Calculated properties

Formula	Space group	System	Theory	Remark	Result
Nb	Im-3m	freestanding [100]-oriented nanowire, 2.05 nm in diameter,, 60 atoms per repeat	r2SCAN	this method missed its lab check on elements' work functions	work function 3.97 eV
the reaction SiHF3* → SiHF2* + F* on Rh(100)	-	-	harmonic transition-state theory on RPBE//rev-vdW-DF2	it probably has a faster way to split; DFT didn't follow the whole path	log10 of the backward rate constant in s⁻¹ (300 °C, per site at unit coverages) 9.3; log10 of the reaction probability per collision from the gas (300 °C) -13.8